- intermetallic Cu₂Zn (Cmcm): PBEsol energy of formation -0.09 eV/atom
- lithium niobium telluride Li₃NbTe₄ (P4̄3m): TPSS energy of formation -0.68 eV/atom
- GeSb₂SeTe₃ (R3m): LDA (remark: doubtful: it includes the strain energy of another functional's geometry) energy of formation -0.13 eV/atom
- indium gallium aluminum arsenide In₂Ga₂AlAs₅ (R3m): SevenNet-l3i5 (machine-learned potential) energy of formation -0.31 eV/atom
- CrSi2-type TaGe₂: PBE (remark: doubtful: it includes the strain energy of another functional's geometry) energy of formation -0.20 eV/atom
- platinum thallium bismuth iodide Pt₄Tl₂Bi₃I₃ (Cm): PBE+D3(BJ) energy of formation -0.28 eV/atom
- 1T-PdTe₂: r2SCAN (remark: doubtful: it includes the strain energy of another functional's geometry) energy of formation -0.33 eV/atom; vs experimental value: formation enthalpy -75.75 kJ/mol (298.15 K, solution calorimetry)
- ZrSeS2 (Pm): r2SCAN+D3(BJ) energy of formation -1.41 eV/atom
- 1T-SnSe2 (P-3m1): PBE+D3(BJ) energy of formation -0.37 eV/atom; vs experimental value: formation enthalpy -0.4308 eV/atom (298 K)
- AlBP2 (C2/m): PBEsol energy of formation -0.20 eV/atom
- strontium niobium titanium oxide Sr₂NbTiO₆ (P4/mmm): PBE energy of formation -3.14 eV/atom
- HfZr3N4 (Pmmm): SCAN (remark: doubtful: it includes the strain energy of another functional's geometry) energy of formation -1.99 eV/atom
- Li4AgCl5 (I4/mmm): LAK (remark: doubtful: it includes the strain energy of another functional's geometry) energy of formation -1.85 eV/atom
- Nb₂Hf₄C₃N₃ (Pm): PET-OMat-S (machine-learned potential) energy of formation -1.29 eV/atom
- intermetallic AgGa₄ (Ccce): optB88-vdW (remark: doubtful: it includes the strain energy of another functional's geometry) energy of formation 0.06 eV/atom
- YAlO3 (R-3c): LDA energy of formation -3.71 eV/atom; vs experimental value: YAlO3 (perovskite, Pnma): formation enthalpy -1813.4 kJ/mol (298 K)